{"compound": "ordered SrSe0.5S0.5", "space_group": "P4/nmm, No. 129", "system": "point defect v_Se^{×} (site 2 of 2), 32-atom cell, chemical potentials of the pure elements", "method": "PBE", "formation energy [eV]": 4.54}